r²SCAN run on KGaSnO4 (space group Pmmn) finished: formation energy = -1.95 eV/atom
rev-vdW-DF2 run on BiThTe (bismuth thorium telluride) (space group #129) finished: net magnetic moment = 0.00 μB/atom